Computed values

CsAuSi [Immm] by phonons alone in r²SCAN, at 300 K -> mean free path of electrons at 300 K in r2SCAN 8.0 nm